First-principles data

Ta(CH3)3Cl2* scission to Ta(CH2)(CH3)2Cl2* + H* on Si-terminated TaSi2 (10-12) precovered by 13.8 H nm⁻², slab cell with a surface area of 1.53 nm² | harmonic transition-state theory on r2SCAN+rVV10//rev-vdW-DF2 (remark: the same calculation in rev-vdW-DF2 missed its lab check on clean surfaces' barriers; the surface itself rearranges; may be too fast, as any rise to the separated fragments isn't counted) | log10 of the forward rate constant in s⁻¹ (200 °C) -7.1 | log10 of the forward rate constant in s⁻¹ (300 °C) -3.8 | log10 of the forward rate constant in s⁻¹ (400 °C) -1.5 | log10 of the reaction probability per collision from the gas (300 °C, if the layer doesn't block it) -16.4